r²SCAN run on Os₂O₅ (space group C2/c) finished: computed band gap = 0.05 eV
r2SCAN+rVV10 run on BaRhBi2 (space group Cmcm) finished: unscreened free-electron (Drude) plasma energy = 3.16 eV, lowest principal unscreened plasma frequency = 2.16 eV, lowest plasmon energy = 11.58 eV, plasmonic figure of merit −ε′/ε″ at 633 nm = 0.05, fraction of incident sunlight absorbed by an opaque specimen = 48 %, light transmittance τ_v of a 10 nm layer = 34 %
r²SCAN run on Fe₂Ni (space group P3̄m1) finished: product of resistivity and electron mean free path along the least favourable axis = 7.27 ×10⁻¹⁶ Ω m², spin polarization of the current = 57 %
r²SCAN run on SrCoGa (space group C2/m) finished: total magnetic moment per atom = 0.43 Bohr magnetons per atom
r²SCAN run on BaSr₂Ga₂Sn₂ (space group Immm), 119Sn Mössbauer spectroscopy finished: Sn isomer shift relative to CaSnO₃ or SnO₂ = 1.88 mm/s, quadrupole splitting (QS) at the Sn site = 0.90 mm/s, V_zz at the Sn nucleus = 9.38 ×10²¹ V/m², η of the EFG at Sn = 0.99
r²SCAN run on La₂Mg₄FePt (space group Amm2) finished: per-atom electron population of the occupied Pt(5d) states = 9.2, occupied Pt 5d band centre relative to E_F = -3.49 eV
r²SCAN run on Au₄In₂SnBi (space group Fmmm) finished: average Bader volume per Au atom = 26.2 Å3, average Bader volume per In atom = 19.8 Å3, average Bader volume per Sn atom = 20.6 Å3, average Bader volume per Bi atom = 24.1 Å3
r²SCAN run on ZrTa5 (space group Cmmm) finished: product of resistivity and electron mean free path along the least favourable axis = 7.09 ×10⁻¹⁶ Ω m²